Relaxed structures from a DFT study of the Si vacancy on Si-terminated C11b WSi2(112)

They can include metastable forms and reference structures, such as a clean host or a free molecule. Learned potentials proposed many of the starting structures, and made any amorphous part.

A slab (Si49W20), relaxed in r2SCAN with the first 30 atoms held:
69
Lattice="4.5145 -9.0832 0 9.029 4.5416 0 0 0 24" pbc="T T F"
Si 7.861 -6.812 6.5
Si 3.346 -2.271 6.5
Si 7.861 -2.271 6.5
Si 12.375 -2.271 6.5
Si 7.861 2.271 6.5
Si 6.716 -4.542 7.166
Si 11.231 -4.542 7.166
Si 2.202 0 7.166
Si 6.716 0 7.166
Si 11.231 0 7.166
W 5.602 -6.812 7.814
W 5.602 -2.271 7.814
W 10.117 -2.271 7.814
W 5.602 2.271 7.814
W 10.117 2.271 7.814
Si 4.489 -4.542 8.463
Si 9.003 -4.542 8.463
Si 13.518 -4.542 8.463
Si 4.489 0 8.463
Si 9.003 0 8.463
Si 7.859 -6.812 9.129
Si 3.344 -2.271 9.129
Si 7.859 -2.271 9.129
Si 12.373 -2.271 9.129
Si 7.859 2.271 9.129
W 6.745 -4.542 9.777
W 11.259 -4.542 9.777
W 2.23 0 9.777
W 6.745 0 9.777
W 11.259 0 9.777
Si 5.617 -6.808 10.441
Si 5.62 -2.276 10.446
Si 10.12 -2.275 10.439
Si 5.608 2.279 10.439
Si 10.12 2.267 10.432
Si 4.483 -4.542 11.085
Si 8.978 -4.542 11.102
Si 13.503 -4.543 11.095
Si 4.477 0.006 11.101
Si 8.992 -0.006 11.1
W 7.865 -6.817 11.742
W 3.347 -2.265 11.73
W 7.869 -2.263 11.743
W 12.381 -2.277 11.727
W 7.863 2.264 11.736
Si 11.217 -4.522 12.334
Si 2.195 -0.028 12.325
Si 6.71 0.021 12.333
Si 11.232 -0.017 12.339
Si 6.732 -4.541 12.487
Si 5.638 -6.756 13.248
Si 1.128 -2.264 13.243
Si 5.637 -2.322 13.233
Si 5.639 2.248 13.23
Si 10.154 -2.261 13.259
W 13.47 -4.559 13.636
W 4.394 -4.536 13.583
W 9.006 -4.536 13.637
W 4.435 0.015 13.647
W 8.954 -0.008 13.64
Si 3.39 -6.812 14.309
Si 3.401 -2.239 14.331
Si 7.916 2.217 14.328
Si 7.923 -6.69 14.384
Si 7.909 -2.39 14.376
Si 6.624 -0.395 14.744
Si 2.115 0.394 14.723
Si 11.17 -4.816 14.774
Si 11.165 0.219 14.788

A slab (Si49W20), relaxed in r2SCAN with the first 30 atoms held:
69
Lattice="4.5145 -9.0832 0 9.029 4.5416 0 0 0 24" pbc="T T F"
Si 7.861 -6.812 6.5
Si 3.346 -2.271 6.5
Si 7.861 -2.271 6.5
Si 12.375 -2.271 6.5
Si 7.861 2.271 6.5
Si 6.716 -4.542 7.166
Si 11.231 -4.542 7.166
Si 2.202 0 7.166
Si 6.716 0 7.166
Si 11.231 0 7.166
W 5.602 -6.812 7.814
W 5.602 -2.271 7.814
W 10.117 -2.271 7.814
W 5.602 2.271 7.814
W 10.117 2.271 7.814
Si 4.489 -4.542 8.463
Si 9.003 -4.542 8.463
Si 13.518 -4.542 8.463
Si 4.489 0 8.463
Si 9.003 0 8.463
Si 7.859 -6.812 9.129
Si 3.344 -2.271 9.129
Si 7.859 -2.271 9.129
Si 12.373 -2.271 9.129
Si 7.859 2.271 9.129
W 6.745 -4.542 9.777
W 11.259 -4.542 9.777
W 2.23 0 9.777
W 6.745 0 9.777
W 11.259 0 9.777
Si 5.61 -6.821 10.442
Si 5.623 -2.274 10.401
Si 5.618 2.281 10.444
Si 10.111 2.27 10.419
Si 10.12 -2.271 10.46
Si 4.471 -4.557 11.095
Si 8.994 -4.537 11.104
Si 13.511 -4.534 11.106
Si 4.48 0.007 11.088
Si 8.997 -0.009 11.102
W 7.868 -6.823 11.722
W 3.337 -2.269 11.704
W 12.368 -2.277 11.738
W 7.874 2.283 11.731
W 7.851 -2.272 11.827
Si 6.725 -4.641 12.349
Si 11.227 -4.517 12.348
Si 2.214 -0.012 12.338
Si 11.241 -0.016 12.35
Si 6.728 0.1 12.348
Si 5.49 -2.273 12.967
Si 1.141 -2.251 13.245
Si 5.67 -6.786 13.324
Si 10.079 -2.278 13.342
Si 5.682 2.225 13.323
W 8.993 -4.606 13.624
W 4.466 -4.518 13.621
W 13.484 -4.546 13.639
W 4.467 -0.027 13.615
W 9.003 0.061 13.618
Si 3.398 -6.807 14.302
Si 3.367 -2.248 14.323
Si 7.953 -6.788 14.366
Si 7.948 2.217 14.372
Si 6.875 -3.545 14.518
Si 6.887 -1 14.513
Si 11.161 -4.822 14.769
Si 11.191 0.074 14.78
Si 2.172 0.209 14.767

A slab (Si49W20), relaxed in r2SCAN with the first 30 atoms held:
69
Lattice="4.5145 -9.0832 0 9.029 4.5416 0 0 0 24" pbc="T T F"
Si 7.861 -6.812 6.5
Si 3.346 -2.271 6.5
Si 7.861 -2.271 6.5
Si 12.375 -2.271 6.5
Si 7.861 2.271 6.5
Si 6.716 -4.542 7.166
Si 11.231 -4.542 7.166
Si 2.202 0 7.166
Si 6.716 0 7.166
Si 11.231 0 7.166
W 5.602 -6.812 7.814
W 5.602 -2.271 7.814
W 10.117 -2.271 7.814
W 5.602 2.271 7.814
W 10.117 2.271 7.814
Si 4.489 -4.542 8.463
Si 9.003 -4.542 8.463
Si 13.518 -4.542 8.463
Si 4.489 0 8.463
Si 9.003 0 8.463
Si 7.859 -6.812 9.129
Si 3.344 -2.271 9.129
Si 7.859 -2.271 9.129
Si 12.373 -2.271 9.129
Si 7.859 2.271 9.129
W 6.745 -4.542 9.777
W 11.259 -4.542 9.777
W 2.23 0 9.777
W 6.745 0 9.777
W 11.259 0 9.777
Si 5.621 -6.813 10.446
Si 5.603 -2.279 10.388
Si 10.119 -2.265 10.385
Si 5.615 2.276 10.441
Si 10.11 2.268 10.425
Si 4.464 -4.557 11.1
Si 8.995 -4.544 11.106
Si 13.511 -4.534 11.108
Si 4.479 0.002 11.088
Si 9.007 -0.01 11.101
W 7.88 -6.82 11.732
W 3.328 -2.265 11.709
W 12.373 -2.284 11.713
W 7.866 2.286 11.733
W 7.842 -2.283 11.776
Si 11.237 -4.55 12.346
Si 2.202 0.038 12.336
Si 6.72 -4.654 12.359
Si 6.741 0.087 12.353
Si 11.276 0.006 12.522
Si 5.478 -2.26 12.937
Si 10.112 -2.264 12.938
Si 5.66 2.242 13.333
Si 10.162 2.221 13.274
Si 5.657 -6.809 13.373
W 4.518 -4.537 13.614
W 4.456 -0.03 13.613
W 8.962 -0.035 13.62
W 9.026 -4.539 13.67
W 13.471 -4.527 13.656
Si 12.35 -2.144 14.346
Si 7.946 2.191 14.34
Si 7.943 -6.788 14.351
Si 3.387 -2.394 14.372
Si 6.848 -3.504 14.499
Si 6.779 -0.952 14.541
Si 2.173 -0.264 14.734
Si 11.248 -4.443 14.802
Si 9.928 -2.241 15.23

A slab (Si49W20), relaxed in r2SCAN with the first 30 atoms held:
69
Lattice="4.5145 -9.0832 0 9.029 4.5416 0 0 0 24" pbc="T T F"
Si 7.861 -6.812 6.5
Si 3.346 -2.271 6.5
Si 7.861 -2.271 6.5
Si 12.375 -2.271 6.5
Si 7.861 2.271 6.5
Si 6.716 -4.542 7.166
Si 11.231 -4.542 7.166
Si 2.202 0 7.166
Si 6.716 0 7.166
Si 11.231 0 7.166
W 5.602 -6.812 7.814
W 5.602 -2.271 7.814
W 10.117 -2.271 7.814
W 5.602 2.271 7.814
W 10.117 2.271 7.814
Si 4.489 -4.542 8.463
Si 9.003 -4.542 8.463
Si 13.518 -4.542 8.463
Si 4.489 0 8.463
Si 9.003 0 8.463
Si 7.859 -6.812 9.129
Si 3.344 -2.271 9.129
Si 7.859 -2.271 9.129
Si 12.373 -2.271 9.129
Si 7.859 2.271 9.129
W 6.745 -4.542 9.777
W 11.259 -4.542 9.777
W 2.23 0 9.777
W 6.745 0 9.777
W 11.259 0 9.777
Si 5.623 -6.815 10.401
Si 5.618 -2.26 10.444
Si 10.111 -2.272 10.419
Si 10.125 2.263 10.442
Si 5.606 2.271 10.46
Si 8.997 -4.55 11.102
Si 13.5 -4.557 11.095
Si 4.48 -4.535 11.088
Si 4.479 0.005 11.104
Si 8.996 0.007 11.106
W 3.354 -2.282 11.722
W 7.874 -2.258 11.73
W 12.366 -2.269 11.704
W 7.854 2.265 11.738
W 7.851 -6.813 11.827
Si 11.241 -4.558 12.35
Si 6.728 -4.442 12.348
Si 2.211 -0.1 12.349
Si 6.712 0.024 12.347
Si 11.243 -0.012 12.337
Si 5.491 -6.815 12.967
Si 10.17 -2.251 13.244
Si 5.682 -2.317 13.324
Si 1.156 -2.245 13.324
Si 5.565 2.264 13.342
W 4.468 -4.569 13.615
W 9.004 -4.481 13.618
W 13.495 -4.518 13.621
W 4.478 -0.064 13.624
W 8.969 -0.004 13.639
Si 12.396 -2.247 14.323
Si 7.913 2.276 14.302
Si 7.948 -2.324 14.372
Si 3.438 -2.247 14.365
Si 6.887 -5.542 14.513
Si 2.36 0.997 14.518
Si 11.191 -4.468 14.78
Si 2.172 -4.336 14.767
Si 6.647 -0.28 14.769

A slab (Si49W20), relaxed in r2SCAN with the first 30 atoms held:
69
Lattice="4.5145 -9.0832 0 9.029 4.5416 0 0 0 24" pbc="T T F"
Si 7.861 -6.812 6.5
Si 3.346 -2.271 6.5
Si 7.861 -2.271 6.5
Si 12.375 -2.271 6.5
Si 7.861 2.271 6.5
Si 6.716 -4.542 7.166
Si 11.231 -4.542 7.166
Si 2.202 0 7.166
Si 6.716 0 7.166
Si 11.231 0 7.166
W 5.602 -6.812 7.814
W 5.602 -2.271 7.814
W 10.117 -2.271 7.814
W 5.602 2.271 7.814
W 10.117 2.271 7.814
Si 4.489 -4.542 8.463
Si 9.003 -4.542 8.463
Si 13.518 -4.542 8.463
Si 4.489 0 8.463
Si 9.003 0 8.463
Si 7.859 -6.812 9.129
Si 3.344 -2.271 9.129
Si 7.859 -2.271 9.129
Si 12.373 -2.271 9.129
Si 7.859 2.271 9.129
W 6.745 -4.542 9.777
W 11.259 -4.542 9.777
W 2.23 0 9.777
W 6.745 0 9.777
W 11.259 0 9.777
Si 5.603 -6.815 10.384
Si 5.622 -2.256 10.449
Si 10.106 -2.265 10.417
Si 5.603 2.265 10.381
Si 10.133 2.259 10.436
Si 13.505 -4.558 11.097
Si 4.477 -4.529 11.089
Si 8.997 -4.54 11.107
Si 4.495 0.01 11.105
Si 8.986 0.006 11.108
W 3.364 -2.273 11.732
W 7.872 -2.269 11.74
W 12.355 -2.273 11.704
W 7.86 2.275 11.713
W 7.837 -6.807 11.777
Si 11.254 -4.541 12.358
Si 6.728 -4.438 12.362
Si 2.23 -0.094 12.363
Si 11.23 0 12.352
Si 6.748 -0.014 12.505
Si 5.478 -6.805 12.943
Si 5.601 2.28 12.928
Si 10.173 -2.281 13.251
Si 1.131 -2.229 13.317
Si 5.663 -2.241 13.274
W 4.465 -4.56 13.616
W 13.491 -4.528 13.64
W 4.456 0.043 13.63
W 9.013 0.001 13.644
W 9.022 -4.546 13.673
Si 3.369 -6.774 14.314
Si 3.462 -2.184 14.348
Si 8.012 -2.244 14.379
Si 7.835 2.184 14.354
Si 6.81 -5.503 14.534
Si 2.299 1.011 14.528
Si 11.272 -4.569 14.818
Si 2.177 -4.252 14.783
Si 5.382 2.265 15.208

A slab (Si79W32), relaxed in r2SCAN with the first 48 atoms held:
111
Lattice="9.029 -9.0832 0 9.029 9.0832 0 0 0 24" pbc="T T F"
Si 7.861 -6.812 6.5
Si 3.346 -2.271 6.5
Si 7.861 -2.271 6.5
Si 12.375 -2.271 6.5
Si 3.346 2.271 6.5
Si 7.861 2.271 6.5
Si 12.375 2.271 6.5
Si 7.861 6.812 6.5
Si 6.716 -4.542 7.166
Si 11.231 -4.542 7.166
Si 2.202 0 7.166
Si 6.716 0 7.166
Si 11.231 0 7.166
Si 15.745 0 7.166
Si 6.716 4.542 7.166
Si 11.231 4.542 7.166
W 10.117 -6.812 7.814
W 5.602 -2.271 7.814
W 10.117 -2.271 7.814
W 14.631 -2.271 7.814
W 5.602 2.271 7.814
W 10.117 2.271 7.814
W 14.631 2.271 7.814
W 10.117 6.812 7.814
Si 9.003 -4.542 8.463
Si 13.518 -4.542 8.463
Si 4.489 0 8.463
Si 9.003 0 8.463
Si 13.518 0 8.463
Si 18.032 0 8.463
Si 9.003 4.542 8.463
Si 13.518 4.542 8.463
Si 7.859 -6.812 9.129
Si 3.344 -2.271 9.129
Si 7.859 -2.271 9.129
Si 12.373 -2.271 9.129
Si 3.344 2.271 9.129
Si 7.859 2.271 9.129
Si 12.373 2.271 9.129
Si 7.859 6.812 9.129
W 6.745 -4.542 9.777
W 11.259 -4.542 9.777
W 2.23 0 9.777
W 6.745 0 9.777
W 11.259 0 9.777
W 15.774 0 9.777
W 6.745 4.542 9.777
W 11.259 4.542 9.777
Si 10.134 -6.808 10.445
Si 5.604 -2.267 10.427
Si 10.134 -2.277 10.443
Si 14.641 -2.273 10.438
Si 5.61 2.279 10.434
Si 10.126 2.275 10.434
Si 14.636 2.272 10.43
Si 10.125 6.812 10.438
Si 8.998 -4.543 11.091
Si 13.495 -4.543 11.102
Si 4.478 0.009 11.098
Si 8.992 -0.002 11.101
Si 13.506 -0.006 11.1
Si 18.021 -0.003 11.101
Si 8.989 4.542 11.1
Si 13.508 4.539 11.096
W 7.861 -6.825 11.73
W 3.353 -2.269 11.733
W 7.86 -2.266 11.735
W 12.387 -2.262 11.744
W 3.36 2.264 11.743
W 7.867 2.268 11.742
W 12.377 2.269 11.74
W 7.865 6.81 11.74
Si 6.725 -4.536 12.342
Si 2.197 -0.033 12.332
Si 6.714 0.015 12.34
Si 11.232 0.017 12.335
Si 15.744 0.009 12.339
Si 6.709 4.554 12.337
Si 11.227 4.565 12.334
Si 11.252 -4.549 12.499
Si 10.162 -6.763 13.241
Si 5.618 -2.288 13.222
Si 10.157 -2.328 13.229
Si 14.665 -2.281 13.216
Si 5.635 2.243 13.216
Si 10.161 2.255 13.235
Si 14.666 2.254 13.226
Si 10.179 6.816 13.314
W 8.901 -4.547 13.591
W 13.53 -4.537 13.64
W 4.444 0.007 13.645
W 17.979 -0.009 13.646
W 8.962 4.538 13.645
W 13.477 4.542 13.636
W 8.957 0.005 13.651
W 13.469 0.002 13.654
Si 7.914 -6.856 14.329
Si 3.373 -2.265 14.339
Si 7.915 -2.328 14.328
Si 7.92 2.213 14.333
Si 12.424 2.226 14.337
Si 7.912 6.758 14.325
Si 12.423 -2.403 14.38
Si 3.401 2.39 14.384
Si 11.141 -0.414 14.749
Si 2.119 0.381 14.74
Si 6.641 -4.827 14.795
Si 6.63 -0.312 14.783
Si 15.659 -0.292 14.785
Si 6.654 4.222 14.784
Si 11.169 4.29 14.778

A slab (Si79W32), relaxed in r2SCAN with the first 48 atoms held:
111
Lattice="9.029 -9.0832 0 9.029 9.0832 0 0 0 24" pbc="T T F"
Si 7.861 -6.812 6.5
Si 3.346 -2.271 6.5
Si 7.861 -2.271 6.5
Si 12.375 -2.271 6.5
Si 3.346 2.271 6.5
Si 7.861 2.271 6.5
Si 12.375 2.271 6.5
Si 7.861 6.812 6.5
Si 6.716 -4.542 7.166
Si 11.231 -4.542 7.166
Si 2.202 0 7.166
Si 6.716 0 7.166
Si 11.231 0 7.166
Si 15.745 0 7.166
Si 6.716 4.542 7.166
Si 11.231 4.542 7.166
W 10.117 -6.812 7.814
W 5.602 -2.271 7.814
W 10.117 -2.271 7.814
W 14.631 -2.271 7.814
W 5.602 2.271 7.814
W 10.117 2.271 7.814
W 14.631 2.271 7.814
W 10.117 6.812 7.814
Si 9.003 -4.542 8.463
Si 13.518 -4.542 8.463
Si 4.489 0 8.463
Si 9.003 0 8.463
Si 13.518 0 8.463
Si 18.032 0 8.463
Si 9.003 4.542 8.463
Si 13.518 4.542 8.463
Si 7.859 -6.812 9.129
Si 3.344 -2.271 9.129
Si 7.859 -2.271 9.129
Si 12.373 -2.271 9.129
Si 3.344 2.271 9.129
Si 7.859 2.271 9.129
Si 12.373 2.271 9.129
Si 7.859 6.812 9.129
W 6.745 -4.542 9.777
W 11.259 -4.542 9.777
W 2.23 0 9.777
W 6.745 0 9.777
W 11.259 0 9.777
W 15.774 0 9.777
W 6.745 4.542 9.777
W 11.259 4.542 9.777
Si 10.137 -6.813 10.397
Si 5.615 -2.269 10.435
Si 10.132 -2.259 10.439
Si 14.643 -2.269 10.436
Si 10.121 2.271 10.442
Si 14.621 2.272 10.413
Si 10.131 6.801 10.439
Si 5.606 2.272 10.456
Si 8.99 -4.528 11.09
Si 13.509 -4.548 11.102
Si 4.48 0.006 11.104
Si 8.988 0.001 11.108
Si 13.515 0.006 11.099
Si 18.02 -0.016 11.092
Si 8.989 4.538 11.109
Si 13.515 4.535 11.098
W 7.848 -6.814 11.7
W 3.36 -2.289 11.733
W 7.871 -2.271 11.735
W 12.388 -2.253 11.734
W 7.849 2.268 11.75
W 12.375 2.271 11.734
W 7.871 6.808 11.733
W 3.334 2.272 11.832
Si 6.735 -4.545 12.346
Si 11.244 -4.444 12.345
Si 6.718 0.014 12.348
Si 11.228 0.02 12.332
Si 15.765 0.013 12.345
Si 6.717 4.543 12.341
Si 11.228 4.521 12.331
Si 2.215 -0.101 12.35
Si 10.003 -6.814 12.961
Si 5.656 -2.302 13.215
Si 14.687 -2.257 13.222
Si 10.178 -2.302 13.308
Si 5.571 2.257 13.326
Si 10.176 2.27 13.305
Si 14.667 2.264 13.257
Si 10.18 6.843 13.309
W 8.979 -4.573 13.624
W 13.515 -4.467 13.632
W 4.488 -0.074 13.634
W 13.487 0.005 13.637
W 18.008 0.028 13.625
W 13.489 4.539 13.636
W 8.961 0.001 13.658
W 8.955 4.535 13.66
Si 7.87 -6.839 14.319
Si 7.926 -2.331 14.329
Si 7.896 2.235 14.307
Si 12.408 2.271 14.338
Si 7.932 6.807 14.331
Si 12.451 -2.314 14.369
Si 3.417 -2.232 14.369
Si 11.388 -5.54 14.516
Si 2.371 1.012 14.515
Si 6.686 -4.636 14.799
Si 11.175 -0.282 14.764
Si 6.644 -0.226 14.792
Si 15.71 -0.198 14.794
Si 6.632 4.407 14.783
Si 11.175 4.809 14.763

A slab (Si79W32), relaxed in r2SCAN with the first 48 atoms held:
111
Lattice="9.029 -9.0832 0 9.029 9.0832 0 0 0 24" pbc="T T F"
Si 7.861 -6.812 6.5
Si 3.346 -2.271 6.5
Si 7.861 -2.271 6.5
Si 12.375 -2.271 6.5
Si 3.346 2.271 6.5
Si 7.861 2.271 6.5
Si 12.375 2.271 6.5
Si 7.861 6.812 6.5
Si 6.716 -4.542 7.166
Si 11.231 -4.542 7.166
Si 2.202 0 7.166
Si 6.716 0 7.166
Si 11.231 0 7.166
Si 15.745 0 7.166
Si 6.716 4.542 7.166
Si 11.231 4.542 7.166
W 10.117 -6.812 7.814
W 5.602 -2.271 7.814
W 10.117 -2.271 7.814
W 14.631 -2.271 7.814
W 5.602 2.271 7.814
W 10.117 2.271 7.814
W 14.631 2.271 7.814
W 10.117 6.812 7.814
Si 9.003 -4.542 8.463
Si 13.518 -4.542 8.463
Si 4.489 0 8.463
Si 9.003 0 8.463
Si 13.518 0 8.463
Si 18.032 0 8.463
Si 9.003 4.542 8.463
Si 13.518 4.542 8.463
Si 7.859 -6.812 9.129
Si 3.344 -2.271 9.129
Si 7.859 -2.271 9.129
Si 12.373 -2.271 9.129
Si 3.344 2.271 9.129
Si 7.859 2.271 9.129
Si 12.373 2.271 9.129
Si 7.859 6.812 9.129
W 6.745 -4.542 9.777
W 11.259 -4.542 9.777
W 2.23 0 9.777
W 6.745 0 9.777
W 11.259 0 9.777
W 15.774 0 9.777
W 6.745 4.542 9.777
W 11.259 4.542 9.777
Si 10.118 -6.811 10.383
Si 10.13 -2.254 10.444
Si 14.645 -2.269 10.441
Si 5.605 2.265 10.386
Si 10.131 2.265 10.443
Si 14.617 2.268 10.413
Si 10.127 6.8 10.438
Si 5.621 -2.265 10.45
Si 8.991 -4.516 11.093
Si 13.511 -4.538 11.108
Si 4.489 0.008 11.101
Si 8.984 0 11.111
Si 13.508 0.004 11.098
Si 18.019 -0.017 11.088
Si 8.991 4.537 11.113
Si 13.514 4.541 11.104
W 7.839 -6.809 11.703
W 3.357 -2.288 11.739
W 7.874 -2.27 11.735
W 12.39 -2.264 11.74
W 7.857 2.277 11.724
W 12.381 2.273 11.734
W 7.864 6.803 11.735
W 3.323 2.287 11.782
Si 6.727 -4.558 12.336
Si 11.221 0.019 12.341
Si 15.755 0 12.336
Si 6.727 4.543 12.345
Si 11.227 4.517 12.335
Si 11.241 -4.447 12.353
Si 2.231 -0.088 12.351
Si 6.751 -0.009 12.505
Si 9.99 -6.793 12.938
Si 5.593 2.263 12.956
Si 14.671 -2.271 13.244
Si 5.648 -2.209 13.241
Si 10.18 -2.304 13.317
Si 10.168 2.281 13.307
Si 14.668 2.281 13.271
Si 10.172 6.849 13.34
W 8.971 -4.558 13.623
W 4.444 0.029 13.62
W 9.024 0.014 13.645
W 13.486 -0.005 13.635
W 18.01 0.039 13.611
W 13.478 4.544 13.638
W 13.535 -4.537 13.673
W 8.954 4.523 13.676
Si 7.878 -6.781 14.327
Si 12.421 2.269 14.326
Si 7.91 6.849 14.319
Si 12.449 -2.343 14.364
Si 3.438 -2.179 14.37
Si 7.948 -2.151 14.384
Si 7.836 2.15 14.356
Si 11.332 -5.517 14.531
Si 2.295 1.017 14.509
Si 6.664 -4.164 14.733
Si 11.199 -0.229 14.784
Si 15.723 0.053 14.776
Si 6.709 4.378 14.809
Si 11.185 4.795 14.761
Si 5.423 2.213 15.259

A slab (Si79W32), relaxed in r2SCAN with the first 48 atoms held:
111
Lattice="9.029 -9.0832 0 9.029 9.0832 0 0 0 24" pbc="T T F"
Si 7.861 -6.812 6.5
Si 3.346 -2.271 6.5
Si 7.861 -2.271 6.5
Si 12.375 -2.271 6.5
Si 3.346 2.271 6.5
Si 7.861 2.271 6.5
Si 12.375 2.271 6.5
Si 7.861 6.812 6.5
Si 6.716 -4.542 7.166
Si 11.231 -4.542 7.166
Si 2.202 0 7.166
Si 6.716 0 7.166
Si 11.231 0 7.166
Si 15.745 0 7.166
Si 6.716 4.542 7.166
Si 11.231 4.542 7.166
W 10.117 -6.812 7.814
W 5.602 -2.271 7.814
W 10.117 -2.271 7.814
W 14.631 -2.271 7.814
W 5.602 2.271 7.814
W 10.117 2.271 7.814
W 14.631 2.271 7.814
W 10.117 6.812 7.814
Si 9.003 -4.542 8.463
Si 13.518 -4.542 8.463
Si 4.489 0 8.463
Si 9.003 0 8.463
Si 13.518 0 8.463
Si 18.032 0 8.463
Si 9.003 4.542 8.463
Si 13.518 4.542 8.463
Si 7.859 -6.812 9.129
Si 3.344 -2.271 9.129
Si 7.859 -2.271 9.129
Si 12.373 -2.271 9.129
Si 3.344 2.271 9.129
Si 7.859 2.271 9.129
Si 12.373 2.271 9.129
Si 7.859 6.812 9.129
W 6.745 -4.542 9.777
W 11.259 -4.542 9.777
W 2.23 0 9.777
W 6.745 0 9.777
W 11.259 0 9.777
W 15.774 0 9.777
W 6.745 4.542 9.777
W 11.259 4.542 9.777
Si 10.118 -6.814 10.383
Si 5.615 -2.273 10.442
Si 10.127 -2.259 10.437
Si 14.65 -2.277 10.449
Si 5.605 2.277 10.386
Si 10.131 2.275 10.442
Si 14.617 2.272 10.413
Si 10.131 6.795 10.445
Si 8.991 -4.525 11.088
Si 13.519 -4.549 11.101
Si 4.482 -0.005 11.107
Si 8.99 0.005 11.113
Si 13.514 0.001 11.103
Si 18.019 -0.026 11.092
Si 8.984 4.541 11.111
Si 13.508 4.538 11.098
W 7.838 -6.816 11.702
W 3.361 -2.278 11.741
W 7.864 -2.262 11.735
W 12.386 -2.254 11.737
W 7.857 2.264 11.723
W 12.38 2.268 11.734
W 7.873 6.811 11.735
W 3.323 2.255 11.783
Si 6.726 -4.543 12.337
Si 6.728 -0.001 12.345
Si 11.227 0.025 12.335
Si 15.755 0.017 12.335
Si 11.221 4.521 12.341
Si 11.259 -4.452 12.351
Si 2.212 -0.094 12.352
Si 6.751 4.551 12.503
Si 9.989 -6.831 12.937
Si 5.593 2.277 12.956
Si 5.645 -2.272 13.245
Si 14.677 -2.332 13.243
Si 10.171 -2.308 13.334
Si 10.169 2.26 13.309
Si 14.667 2.261 13.27
Si 10.179 6.845 13.319
W 8.98 -4.579 13.612
W 13.473 -4.571 13.621
W 13.478 -0.003 13.64
W 18 0.017 13.622
W 9.023 4.526 13.645
W 13.487 4.545 13.635
W 4.507 -0.006 13.673
W 8.954 0.017 13.677
Si 7.873 -6.843 14.325
Si 7.909 -2.306 14.32
Si 12.421 2.272 14.326
Si 12.466 -2.364 14.368
Si 3.42 -2.199 14.365
Si 7.835 2.39 14.356
Si 7.943 6.691 14.383
Si 11.325 -5.557 14.509
Si 2.304 0.977 14.528
Si 15.698 -0.366 14.734
Si 6.694 -4.581 14.779
Si 11.185 -0.265 14.763
Si 6.71 0.156 14.809
Si 11.197 4.77 14.784
Si 5.423 2.319 15.258
